With r²SCAN, we obtain for an In atom (bonded to 5 O; 3.63 Å from the defect) at interstitial H (charge +1; as a hydroxyl; nearest metals Zn at 2.5 Å, Ga at 2.5 Å, Zn at 2.5 Å, Ga at 2.7 Å and Zn at 3.0 Å) in a-InGaZnO4 (low density, 5.53 g/cc) (remark: such values missed their lab check, which had only other elements; a learned potential made the glass) a ¹¹⁵In quadrupolar coupling constant C_Q of 524 MHz and a quadrupole asymmetry parameter η of 0.28.

Calculations on an In atom (bonded to 4 O; to 5 O without the defect; 2.22 Å from the defect) at an O vacancy (charge 0; the missing O was bonded to 3 In and 1 Zn; nearest metals Zn at 1.7 Å, In at 1.8 Å, In at 2.2 Å, In at 2.6 Å and Zn at 3.5 Å) in amorphous 2:1:1 indium-gallium-zinc oxide with LAK on r2SCAN geometries (remark: such values missed their lab check, which had only other elements; a learned potential made the glass) yield a ¹¹⁵In quadrupolar coupling constant C_Q of -245 MHz.